We ran DFT (LDA) on a (0001) film of Tc (roughly 9 Å in thickness, outermost Tc sites occupied by W) and found that its workfunction is 5.48 eV.

We ran DFT-PBE on the (0001) surface plane of beta-Sn3N4 [P6_3/m, hexagonal] (3.4 Å slab) and found that its EA is 4.80 eV.